TiPd6Hg (space group P4/mmm)
functional: DFT (r2SCAN)
absolute value of eQV_zz/h at the mercury nucleus: 51.4 MHz
max. NQR freq. (Hg): 25.7 MHz

YVSn (space group #129)
functional: DFT (r2SCAN)
remark: elastically unstable
C11: 53.7 GPa
C12: 103 GPa